DFT results

| Compound | Case | Theory | Computed E_gap [eV] |
|---|---|---|---|
| HfSe2 | sheet | HSE06+D3(BJ)-ATM | 1.19 |
| PtNiSe₂ | free-standing 2D crystal, parallel-stacked bilayer, Se on top of Ni | optB88-vdW | 0.00 |